Compound; Space group; Method; Remark; Total magnetic moment per atom [μB/atom]
Rh2Zn2B; Cmcm; r²SCAN; -; 0.00
Cs2Zn3S4; Ibam; HSE06; -; 0.00
CoGa2; P4/mmm; r²SCAN; the magnetic order is undecided; 0.02
Ti4AlBi2; I4/mcm; r²SCAN; -; 0.55
TlNiS; P4/nmm; r²SCAN; the magnetic order is undecided; 0.00
infinite-layer SrCuO2; P4/mmm; r²SCAN; -; 0.00
AlSiSe; R-3m; r²SCAN; -; 0.00
HoPdAl; P-62m; r²SCAN; 4f moments left out; 0.00
Ba3Fe3TaSi2O14; P321; HSE06; the magnetic order is undecided; 0.22
silver niobate (AgNbO3); Cmcm; HSE06; -; 0.00
PdGa7Rh8F48; R-3; r²SCAN; the magnetic order is undecided; 0.02
CuCrTeO6; P312; r2SCAN+U; -; 0.11
Sc3Ni2In3; P-62m; r²SCAN; -; 0.00
Cu7GaAl4; P-1; r²SCAN; -; 0.00
Sr8GaAl11O24Se2; P-4; r²SCAN; -; 0.00
FeIr5; C2/m; r²SCAN; -; 0.00